crystal & space group & system & functional & remark & result \\
\hline
cubic iron thioaluminate & Fd$\bar{3}$m & - & r2SCAN meta-GGA & - & mean Bader basin volume V$_{Bader}$ of Fe 13.4 Å³; mean Bader basin volume V$_{Bader}$ of Al 4.6 Å³; mean Bader basin volume V$_{Bader}$ of S 25.8 Å³ \\
tetragonal BaMg$_2$Sn$_2$ & P4/nmm & - & r2SCAN+SOC & The undoped crystal's own electrons and holes change the coefficient by 10 μV/K or more up to 10²¹ per cm³ at 300 K, up to 10²¹ at 600 K and up to 10²¹ at 900 K, and the second set's often at heavier doping and lower temperature too. Those values, of which some even have their sign reversed, hang on the overlap, and on giving electrons and holes the same relaxation time. r2SCAN can close a real gap. HSE06 gives these bands no gap & undoped conductivity σ along lattice vector c divided by scattering time τ at 300 K 7.0 ×10¹⁸ per Ω m s; undoped conductivity σ along lattice vector c divided by scattering time τ at 600 K 7.1 ×10¹⁸ per Ω m s; undoped conductivity σ along lattice vector c divided by scattering time τ at 900 K 7.3 ×10¹⁸ per Ω m s \\
orthorhombic AuSH & Aem2 & - & r2SCAN+rVV10 & - & EFG tensor eigenvalue V$_{zz}$ for Au -49.1 ×10²¹ V/m²; (V$_{xx}$ − V$_{yy}$)/V$_{zz}$ at the Au site 0.21; Au quadrupolar coupling constant C$_Q$ (absolute value) 650 MHz; highest Au NQR frequency 327 MHz \\
orthorhombic NaBaP$_3$O$_9$ & P2$_1$2$_1$2$_1$ & 300 K & r2SCAN meta-GGA & - & frequency at 90% cumulative lattice thermal conductivity 97 cm-1 \\